Simulation summary

Formula & Symmetry & Case & Method & Remark & Result \\
\hline
monoclinic hafnia & P2$_{1}$/c & Lu$_\text{Hf}$–F$_\text{O}$ complex, O site type: 3 × Hf at mean 2.08 Å, spin polarization 1 μB at q = +1 and 0 μB at q = 0 & DD-r2SCAN & the host also self-traps holes; such values missed their lab check & vertical photoionization energy (hole release from charge +1) 2.11 eV \\
m-zirconium dioxide & - & Pt$_\text{Zr}$, total spin moment of 0 μB in the -2 charge state and 1 μB in the -3 charge state & DD-r2SCAN & one charge is never the lowest (negative U); such values missed their lab check & vertical photoionization energy (electron release from charge -3) 2.29 eV \\